DFT results

Task: estimate the DFT-LDA result for Al6N3AsP2 [P31m].
Answer: mixing enthalpy with respect to P3m1 Al2NP and P3m1 Al2NAs 1.108 meV per atom